crystal & system & method & remark & result \\
\hline
a-InGaO (In:Ga = 1:5) & Ga atom (bonded to 4 O; 3.14 Å from the defect) at an O vacancy holding one H (charge -1; as H on metal; the missing O was bonded to 1 In and 2 Ga; nearest metals Ga at 1.7 Å, In at 1.9 Å, Ga at 2.1 Å, Ga at 3.1 Å and Ga at 3.6 Å) & r2SCAN meta-GGA & such values missed their lab check; a learned potential made the glass; metals trap two of the electrons, and in HSE06 such forms are almost never as stable as charge +1; the sign means little, as η is near 1 & quadrupole coupling C_Q of ⁷¹Ga -17.1 MHz; field-gradient asymmetry η 0.99 \\
amorphous phase of In-Ga-Zn-O with 3:2:1 cation stoichiometry & Ga atom (bonded to 5 O; 3.24 Å from the defect) at interstitial H (charge +1; as a hydroxyl; nearest metals Ga at 2.4 Å, Ga at 2.6 Å, Ga at 2.6 Å, In at 2.6 Å and In at 2.9 Å) & HSE06 on r2SCAN geometries & such values missed their lab check; a learned potential made the glass & quadrupole coupling C_Q of ⁷¹Ga -26.8 MHz \\
a-InGaO (In:Ga = 2:1) & Ga atom (bonded to 4 O; 2.94 Å from the defect) at an O vacancy holding one H (charge -1; as H on metal; the missing O was bonded to 4 In; nearest metals In at 2.1 Å, In at 2.2 Å, In at 2.3 Å, In at 2.4 Å and Ga at 2.7 Å) & r2SCAN meta-GGA & such values missed their lab check; a learned potential made the glass; it may ionize in a larger cell; metals trap two of the electrons, and in HSE06 such forms are almost never as stable as charge +1 & quadrupole coupling C_Q of ⁷¹Ga 21.0 MHz; field-gradient asymmetry η 0.19 \\
amorphous phase of In-Ga-Zn-O with 4:1:1 cation stoichiometry & Ga atom (bonded to 4 O; 3.96 Å from the defect) at an O vacancy (charge 0; the missing O was bonded to 3 In; nearest metals In at 1.5 Å, In at 2.3 Å, In at 2.8 Å, In at 3.8 Å and In at 3.9 Å) & r2SCAN meta-GGA & such values missed their lab check; a learned potential made the glass; includes a lasting rearrangement of the glass & quadrupole coupling C_Q of ⁷¹Ga -16.5 MHz; field-gradient asymmetry η 0.47 \\
amorphous phase of In-Ga-Zn-O with 1:4:1 cation stoichiometry & Ga atom (bonded to 4 O at 1.83 to 1.89 Å), non-defective cell, melt-quench realization 7 & LAK on r2SCAN geometries & such values missed their lab check; a learned potential made the glass & quadrupole coupling C_Q of ⁷¹Ga 7.4 MHz \\
a-InGaO (In:Ga = 1:2) & Ga atom (bonded to 4 O; to 5 O without the defect; 1.86 Å from the defect) at an O vacancy with one H 4.3 Å away (charge +1; as H on metal; the missing O was bonded to 1 In and 2 Ga; the metals nearest to the vacant site are Ga at 1.9 Å, In at 2.0 Å, Ga at 2.3 Å, In at 2.9 Å and Ga at 3.5 Å) & r2SCAN meta-GGA & such values missed their lab check; a learned potential made the glass & quadrupole coupling C_Q of ⁷¹Ga 33.7 MHz; field-gradient asymmetry η 0.61 \\
amorphous In-Ga-Zn oxide (In:Ga:Zn = 2:3:1) & Ga atom (bonded to 4 O at 1.85 to 1.93 Å), defect-free, quenched sample 3 & r2SCAN with semicore states & such values missed their lab check; a learned potential made the glass & quadrupole coupling C_Q of ⁷¹Ga 25.7 MHz \\
amorphous phase of In-Ga-Zn-O with 1:1:2 cation stoichiometry & Ga atom (neighbours O at 1.83, 1.84 and 1.84 Å; H at 1.63 Å; nearest metal Zn at 3.10 Å; 1.63 Å from the defect) at an O vacancy holding one H (charge +1; as H on metal; the missing O was bonded to 2 Ga and 1 Zn; nearest metals Ga at 1.8 Å, Zn at 2.2 Å, Ga at 2.9 Å, Zn at 3.1 Å and Zn at 3.2 Å) & r2SCAN meta-GGA & such values missed their lab check; a learned potential made the glass; includes a lasting rearrangement of the glass & quadrupole coupling C_Q of ⁷¹Ga 6.4 MHz; field-gradient asymmetry η 0.19 \\